DFT results

Calculations on Bi2O6SrTi (space group #146) (under 3 GPa) with GGA-PBEsol (remark: doubtful) yield an electron effective mass of 1.49 electron masses.

Calculations on Cs6OSe2 (space group P-3m1) (at 1 GPa) with GGA-PBEsol yield an electron effective mass of 0.32 electron masses.